Calculated properties

crystal & space group & case & theory & remark & result \\
\hline
antiperovskite Ca3PbO & Pm-3m & at 2 GPa & PBEsol & without LO-TO splitting & ω$_{max}$(Γ) 310 1/cm \\
AuTi & Pm$\bar{3}$m, No. 221 & on the lattice of TiPd & PBEsol & - & mean nearest-neighbor separation 2.714 Å; ⟨d⟩ from the Au site to its 8 NNs 2.714 Å \\